DFT results

## interstitial C impurity in the subsurface of Mo(321) (stepped), C areal density 1.8 nm⁻², energetically preferred site between 2.15 and 4.3 Å deep
rev-vdW-DF2 results
height of C above the clean surface's top atoms: -5.20 Å
distance from C to the nearest Mo: 1.96 Å
Bader charge of C: -1.39 e